HSE06 predicts that tetragonal TaNi2Si2 (I4/mmm, tetragonal) has a lowest optical-branch frequency at the BZ center (negative for an imaginary mode) of 135.9 cm⁻¹.